LAK on r2SCAN geometries predicts that an O atom (bonded to 3 In; 3.23 Å from the defect) at an O vacancy holding one H (charge -1; as H on metal; the missing O was bonded to 2 In, 1 Ga and 1 Zn; nearest metals Zn at 2.1 Å, Ga at 2.2 Å, In at 2.6 Å, Ga at 3.2 Å and In at 3.2 Å) in low-density amorphous InGaZnO4 (4.75 g/cm³) (remark: such values missed their lab check; a learned potential made the glass; it may ionize in a larger cell; metals trap two of the electrons, and in HSE06 such forms are almost never as stable as charge +1; includes a lasting rearrangement of the glass) has a quadrupole coupling C_Q of ¹⁷O of 4.56 MHz.